GW (G0W0@r2SCAN) gives a (010)-oriented surface of orthorhombic SrSnS2 in Pmn2_1 (11.8 Å film) a calculated band gap of 1.30 eV.
HSE06 hybrid DFT gives the (10-11) surface of LaGa2Si2 in P-3m1 (13.0 Å film) a calculated band gap of 0.00 eV.
MS2 predicts that tetragonal CaHfZrIr2 in I-4m2 has a calculated band gap of 0.00 eV.
HSE06 hybrid DFT predicts that triclinic VGaF6 in P-1 has a calculated band gap of 3.73 eV.
DFT (PBEsol) predicts that a (110) film of ZrAu2Ga (about 9 Å thick) has a calculated band gap of 0.00 eV.
HSE06 hybrid DFT gives monoclinic Mn2Ag2AsS6 in C2/m (remark: not the ground state) a calculated band gap of 0.00 eV.
DFT (PBEsol) gives orthorhombic ordered Mg0.5Hg0.5Se in Pmn2_1 a calculated band gap of 0.44 eV.
HSE06 hybrid DFT predicts that a (101)-oriented surface of tetragonal ordered Ta0.8Nb0.2W in P4/mmm (9.4 Å film) has a calculated band gap of 0.00 eV.
HSE06 hybrid DFT gives the (100) surface of TaNb2Mo3 in Cmm2 (9.6 Å film) a calculated band gap of 0.00 eV.
DFT-LDA predicts that trigonal InSiTe3 in P-31m (remark: doubtful: the gap is so narrow that the bands may be crossed or inverted) has a calculated band gap of 0.11 eV.
r2SCAN meta-GGA gives monoclinic Ca2Cd2P3 in C2/m a calculated band gap of 0.89 eV.
r2SCAN meta-GGA gives LaAlGe2 in Cmcm a calculated band gap of 0.00 eV.
GW (G0W0@PBE) gives orthorhombic Rb2GeCl3Br in Fmm2 a calculated band gap of 2.58 eV.
HSE06 hybrid DFT predicts that a (100)-oriented surface of tetragonal YZnGa3 in I4mm (8.3 Å film) has a calculated band gap of 0.00 eV.
r2SCAN meta-GGA predicts that monoclinic Pt3Al4 in C2/m has a calculated band gap of 0.00 eV.
rev-vdW-DF2 gives hexagonal ordered Ba0.5Ca0.5As in P-6m2 a calculated band gap of 0.00 eV.